formula  symmetry  case  theory  remark  electron effective mass [m_0]  experiment
monoclinic C10H16N2O3Te4  No. 15  -  PBEsol+D3(BJ)  -  4.08  -
C7H6N2  P21  -  rVV10  -  2.85  -
monoclinic CdTe2O5  No. 15  -  DFT (LDA)  -  0.38  -
C16H4Br4N4  P-1  +3.6% biaxial strain in the (100) plane  vdW-DF2  -  3.34  -
triclinic SnC2N2Se2  No. 2  pressurized to 1 GPa  rev-vdW-DF2  doubtful  1.28  -
C4H20B4Cl2N2O6  P-1  at 3 GPa  HISS+SOC  doubtful  7.68  -
tetragonal Rb2GeClBr5  No. 107  +0.8% isotropic strain within the (001) plane  DFT-PBEsol  -  0.33  -
tetragonal Sr2Ca2AsBiO  No. 107  +3% biaxial strain in (110), no Poisson relaxation  DFT-PBEsol  -  0.21  -
BiAs7O12  P1  -  PBEsol+D3  -  1.08  -
monoclinic Nb2Sn3S10  No. 12  shear strain of +3% between the [010] and [100] directions  rVV10  -  1.61  -
chalcopyrite copper gallium telluride  -  ε_[100] = -1.5%, uniaxial  DFT (LDA)  -  0.04  -
Na2CdBr4  Cmmm  -2.25% uniaxial strain along [001], other dimensions held  rSCAN  -  0.38  -
wurtzite-derived zinc silicon nitride  -  shear strain of +3% between the [001] and [100] directions  mBJ  -  0.37  -
orthorhombic Rb2TlBr3  No. 71  -  DFT-PBEsol  doubtful  0.69  -
orthorhombic boron monosulfide  No. 42  -  rev-vdW-DF2  -  0.58  -
CaO  Pm-3m  -  WC  -  0.59  CaO (phase not stated): electron mass 0.68 m_e (700 to 800 K, polaron, Hall mobility)
Ga5Al3Te3Se5  P3m1  +3.6% shear strain between [11-20] and [1-100]  rev-vdW-DF2  doubtful: the gap is so narrow that the bands may be inverted  0.12  -
cubic NaBaTiBiO6  No. 216  -1% isotropic strain within the (001) plane  SCAN+rVV10  doubtful  0.35  -
trigonal Ba3SrGe2O6  No. 164  +1% isotropic strain within the (10-10) plane  rev-vdW-DF2  doubtful  0.74  -
cubic krypton  No. 225  -  optB86b-vdW  -  0.46  Kr (solid, Fm-3m): electron mass 0.5 m_e (from Wannier series of methyl iodide impurity, impurity absorption spectra)
triclinic C6H6N4O2  No. 2  -  HSE06+D3(BJ)  doubtful  2.45  -
monoclinic C2H8N2  No. 14  pressurized to 2 GPa  DFT (LDA)  -  0.62  -
triclinic C4H16B5NO11  No. 1  -1.5% isotropic strain within the (001) plane  HSE12  -  0.72  -
orthorhombic MgZn5O6  No. 21  +0.8% isotropic strain within the (010) plane  DFT-r2SCAN  -  0.23  -